Computed values

crystal & system & method & remark & change in the valence band offset (WSe2's edge minus the polar layer's) [eV] & change in the conduction band offset (WSe2's edge minus the polar layer's) [eV] & change in the mean electrostatic potential at WSe2's atoms relative to the polar layer's [V] \\
\hline
1L-WSe$_2$ on polar 1L-Ga$_2$Se$_3$ (α-In$_2$Se$_3$ type) & 2×2 on √3×√3 cells, rotated by 30°, the polar layer strained to fit, as the polar layer's dipole switches from away from WSe2 to toward it & HSE06 on r2SCAN+rVV10 geometries & not checked against measurements & -1.226 & -1.237 & 1.214 \\